{"formula": "TaS2", "case": "sheet, 2L, parallel, top-layer S over bottom-layer Ta", "xc": "LDA (VWN)", "density of states within about 0.2 eV of the Fermi energy [states/eV per atom]": 0.496}